Calculated properties

rVV10 run on InGaSe2 (Pmm2) (remark: doubtful: the gap is so narrow that the bands may be crossed or inverted) finished: theoretical bandgap energy = 0.04 eV
hybrid DFT (HSE06) run on MAX-phase V2GaC, niobium dopant on a gallium site (Nb_Ga), 1 in 8 finished: energy of substitution = 0.54 eV
hybrid DFT (HSE06) run on Mn4FePtNi4, thin film exposing the (110) face, about 9 Å thick (on the ordered crystal's own axes), with Cr for the outermost Mn finished: work function φ = 3.99 eV
DFT (LDA) run on (0 0 1) YScN2 surface (I41/amd), 11.6 Å film finished: work function φ = 3.59 eV
PET-MAD-S 1.6 (machine-learned potential) run on Pt3Te2Se (R32) (remark: doubtful: the cell and its end members may not have kept one structure) finished: ΔE_mix vs. P63/mmc PtTe and P63/mmc PtSe = 1.560 meV/atom
PET-OMat-S+D3(BJ) (machine-learned potential) run on Li2UTe3 (C2/m) finished: mean atomic volume = 26.2 Å^3/atom
DFT (r2SCAN) run on tetragonal silver indium selenide, platinum dopant on an indium site (Pt_In), 1 in 8 finished: cell parameter a = 6.156 Å, cell parameter along the c axis = 11.62 Å, avg. dopant–NN distance (4 neighbors) = 2.449 Å, ΔV_atom/V_atom = -1.948 %
hybrid DFT (HSE06) run on Ni2Al (Pnma) finished: D(E) averaged from about 0.4 eV below to about 0.4 eV above E_F = 0.358 states/eV per atom